Simulation summary

initially bare In0.5Ga0.5As(110), after adsorbing 16.5 Cl per nm² (1.46 nm² cell) was studied in RPBE//r²SCAN+rVV10 (remark: a rebuilt layer, which a real surface needn't reach; r2SCAN+rVV10 missed its lab check on level shifts; the alloy is an ordered stand-in), where its shift of the vacuum level from the unmodified surface (against the potential deep in the slab) equals 1.95 eV. Within r²SCAN+rVV10, a rearranged, initially bare monoclinic ZrO2(001) surface at an adsorbed HF coverage of 16.8 nm⁻² (surface area of 1.07 nm² per cell) (remark: a rebuilt layer, which a real surface needn't reach) is found to have a shift of the vacuum level from the unmodified surface (against the potential deep in the slab) of -0.13 eV. Within HSE06//r²SCAN+rVV10, the GaN(0001) surface precovered with 3/4 ML NH2 and 1/4 ML NH3 atop Ga, with 7.6 HF per nm² then adsorbed (surface area of 1.05 nm² per cell) (remark: the polar slab has an unscreened field) is found to have a shift of the vacuum level from the unmodified surface (against the potential deep in the slab) of 0.67 eV. Within RPBE//r²SCAN+rVV10, initially bare amorphous Al2O3, after adsorbing 2.7 HBr per nm² (1.11 nm² cell) (remark: a rebuilt layer, which a real surface needn't reach; one patch of a glass that a learned potential made) is found to have a shift of the vacuum level from the unmodified surface (against the potential deep in the slab) of 0.05 eV. Within r²SCAN+rVV10, the clean GaAs(110) surface after uptake of 5.9 F atoms/nm² (surface area of 1.35 nm² per cell) (remark: a rebuilt layer, which a real surface needn't reach; this method missed its lab check on level shifts) is found to have a shift of the vacuum level from the unmodified surface (against the potential deep in the slab) of 1.62 eV. Within rev-vdW-DF2//r²SCAN+rVV10, a rearranged form of bare β-Si3N4(0001), after adsorbing 5.3 Cl per nm² (1.50 nm² cell) (remark: a rebuilt layer, which a real surface needn't reach) is found to have a shift of the vacuum level from the unmodified surface (against the potential deep in the slab) of 0.41 eV. the SrO-terminated (001) surface of tetragonal SrTiO3, bare before adsorbing 7.4 HF per nm² (surface area of 1.21 nm² per cell) was studied in r²SCAN+rVV10 (remark: a rebuilt layer, which a real surface needn't reach), where its shift of the vacuum level from the unmodified surface (against the potential deep in the slab) equals 2.58 eV. Within r²SCAN+rVV10, 4H-SiC(000-1):H (1 ML H on the top C layer) after substitution of 6.1 H nm⁻² by Cl (surface area of 0.98 nm² per cell) (remark: on the hexagonally stacked one of this polytype's two terraces; this method missed its lab check on level shifts) is found to have a shift of the vacuum level from the unmodified surface (against the potential deep in the slab) of 1.98 eV. O/H-Ge(110) (one H atop every surface Ge, 8.8 O per nm²) (surface area of 1.36 nm² per cell) was studied in RPBE//r²SCAN+rVV10 (remark: r2SCAN+rVV10 missed its lab check on level shifts), where its shift of the vacuum level from the unmodified surface (against the potential deep in the slab) equals 1.34 eV. the surface obtained from hydroxylated MgO(111) (13.1 bridging OH per nm²) by 1.1 OH-to-Br substitutions per nm² (surface area of 0.92 nm² per cell) was studied in RPBE//r²SCAN+rVV10, where its shift of the vacuum level from the unmodified surface (against the potential deep in the slab) equals 1.32 eV. Within r²SCAN+rVV10, the clean (110) surface of rutile-phase SnO2 following HBr adsorption to a coverage of 7.0 molecules/nm² (surface area of 1.29 nm² per cell) (remark: a rebuilt layer, which a real surface needn't reach; sensitive to the slab's thickness) is found to have a shift of the vacuum level from the unmodified surface (against the potential deep in the slab) of 1.19 eV.